* tetragonal RbBa₂VO₅ (111) surface (No. 140): r2SCAN surface energy 0.60 J/m²
* HoScSe (P4/nmm): r2SCAN (remark: 4f moments left out) net magnetic moment 0.00 μB per atom
* Pb3LaMo4O15N (P1): HSE06 calculated band gap 3.29 eV
* cubic In₇Ga₂₄SbP₃₂ (No. 215): r2SCANh formation energy -0.44 eV per atom